- orthorhombic AgAl<sub>3</sub> [Pmmn, orthorhombic], (100) surface, film thickness 7.3 Å: r2SCAN (remark: doubtful) density of states within about 0.2 eV of the Fermi level 0.238 states/eV per atom
- CaRuSn, (100) film, ca. 9 Å thick, in the ordered crystal's own setting, outermost Ca sites occupied by Y: PBEsol work function 3.9 eV